Calculated properties

When Sn2ZnMgAs4(110) surface in #82 is calculated with r2SCAN+rVV10, the surface energy is 0.8 J/m².
When Ni2SrSb2(105) surface in #139 (no spin) is calculated with r²SCAN, the surface energy is 0.6 J/m².